Computed values

Formula & System & Method & Remark & tr(ε$_{∞}$)/3 \\
\hline
t-Hf$_{0.25}$Zr$_{0.75}$O$_{2}$:Mg (P42/nmc) with 6.25% Mg on the cation sublattice and 3.12% charge-compensating V_O on the O sublattice & fully relaxed, single Zr$_{23}$Hf$_{7}$Mg$_{2}$O$_{62}$ SQS & DFT-r2SCAN & not checked against measurements; the tetragonal cell is distorted, and is tetragonal only on average & 4.83 \\